Simulation summary

According to harmonic transition-state theory on RPBE//rev-vdW-DF2, scission of surface-bound CH3OH into surface-bound CH3 and OH on Mo(110) predosed with F to 7.1 atoms/nm² (periodic surface cell of 1.12 square nanometres) (remark: the barrier may be too high, as the path starts above the reactants' lowest state; the layer rearranges into a higher form than its reference, and a lower one may exist) has a log10 k_fwd (s⁻¹) at 200 °C of 1.3, a log10 k_fwd (s⁻¹) at 300 °C of 3.6, a log10 k_fwd (s⁻¹) at 400 °C of 5.3 and a log10 of the reactive sticking coefficient at 300 °C, neglecting site blocking by the layer of -13.4. At the harmonic transition-state theory on optB88-vdW//rev-vdW-DF2 level, the reaction CH3C(CH3)O* → CH3C(CH2)O* + H* on Ru(0001) (remark: the same calculation in rev-vdW-DF2 missed its lab check on barriers) shows a log10 k_fwd (s⁻¹) at 200 °C of 9.6, a log10 k_fwd (s⁻¹) at 300 °C of 10.2, a log10 k_fwd (s⁻¹) at 400 °C of 10.6, a log10(k_rev/s⁻¹) at 300 °C, per site at unit coverages of 5.2 and a base-10 logarithm of the reactive sticking coefficient at 300 °C of 0.0.